Computed values

Experimentally, NbC (B1 (rock salt), Fm-3m) has a density of 7.78 g/cm³. Experimentally, NbC (NaCl type, Fm-3m) has a cohesive energy of 8.25 eV per atom. When NbC [P6₃/mmc, hexagonal] is calculated with DFT (r2SCAN), the mass per unit volume is 7.62 g cm⁻³, the cohesive energy is 7.59 eV per atom and the density of states at the Fermi level is 0.353 per eV per atom.

When half-Heusler MgNiSb is calculated with DFT-PBEsol, the mass per unit volume is 6.27 g cm⁻³ and the density of states at the Fermi level is 0.48 per eV per atom.

When half-Heusler ErAuSn [F4̄3m, cubic] is calculated with DFT (r2SCAN), the mass per unit volume is 10.97 g cm⁻³ and the energy relative to competing phases is -180 meV/atom.

When NiTi₂S₄ [C2/m, monoclinic] is calculated with DFT (r2SCAN), the mass per unit volume is 4.12 g cm⁻³, the energy relative to competing phases is 8 meV/atom, the cohesive energy is 5.03 eV per atom and the density of states at the Fermi level is 0.32 per eV per atom.

We ran DFT (r2SCAN) on InTa2S4 [Pmm2] and found that its mass per unit volume is 6.50 g cm⁻³, its energy relative to competing phases is 18 meV/atom, its cohesive energy is 5.39 eV per atom and its density of states at the Fermi level is 0.36 per eV per atom.

We ran DFT (r2SCAN) on ordered HfSiSe₀.₅S₀.₅ [P4mm, tetragonal] and found that its mass per unit volume is 8.28 g cm⁻³, its energy relative to competing phases is 13 meV/atom, its cohesive energy is 5.76 eV per atom and its density of states at the Fermi level is 0.09 per eV per atom.

We ran rev-vdW-DF2 on Hg₂HfCl₆ [P1̄, triclinic] and found that its mass per unit volume is 5.41 g cm⁻³.

When CaHf₂S₄ [C2/m, monoclinic] is calculated with DFT (r2SCAN), the mass per unit volume is 5.82 g cm⁻³, the cohesive energy is 5.73 eV per atom and the density of states at the Fermi level is 0.362 per eV per atom.